Calculated properties

[r2SCAN+rVV10] C11H14N2OS in P-1: nearest neighbours (H–N) = 1.02 Å, nearest neighbours (C–H) = 1.08 Å, nearest neighbours (C–O) = 1.22 Å, nearest neighbours (C–N) = 1.33 Å, nearest neighbours (C–C) = 1.39 Å, nearest neighbours (C–S) = 1.68 Å
[r²SCAN] RbIn(SeO₄)₂ in R3̄, No. 148: nearest neighbours (Se–O) = 1.62 Å, nearest neighbours (In–O) = 2.15 Å, nearest neighbours (Rb–O) = 3.05 Å
[r²SCAN] Zr₃AlCN in P3̄m1, No. 164: nearest neighbours (Zr–C) = 2.25 Å, nearest neighbours (Zr–N) = 2.29 Å, nearest neighbours (Zr–Al) = 2.98 Å
[r²SCAN] CeNi9Si2 in I41/amd: nearest neighbours (Ni–Si) = 2.31 Å, nearest neighbours (Ce–Ni) = 3.00 Å
[r²SCAN] Tb₃CuSnS₇ in P6₃, No. 173: nearest neighbours (Cu–S) = 2.21 Å, nearest neighbours (Sn–S) = 2.38 Å, nearest neighbours (Tb–S) = 2.73 Å
[r²SCAN] Nd₄Ga₂O₉ in P2₁/c, No. 14: nearest neighbours (Ga–O) = 1.81 Å, nearest neighbours (Nd–O) = 2.31 Å
[r2SCAN+rVV10] AuGa5Te8 in P-42m: nearest neighbours (Ga–Te) = 2.61 Å, nearest neighbours (Au–Te) = 2.71 Å
[r²SCAN] Sc₂Cr₄Al₃C₃ in C2/c, No. 15: nearest neighbours (Cr–C) = 1.97 Å, nearest neighbours (Sc–C) = 2.28 Å, nearest neighbours (Al–Al) = 2.62 Å